Compound & Symmetry & System & Theory & Average DOS within approximately ±0.4 eV of the Fermi level [states/eV per atom] \\
\hline
Y2Ni2Cu3 & C2/m & neutral Cu-on-Y antisite, 28-atom cell & HSE03 & 0.417 \\
orthorhombic Sc$_{4}$SbS$_{2}$ & Cmcm & - & OFR2 & 0.569 \\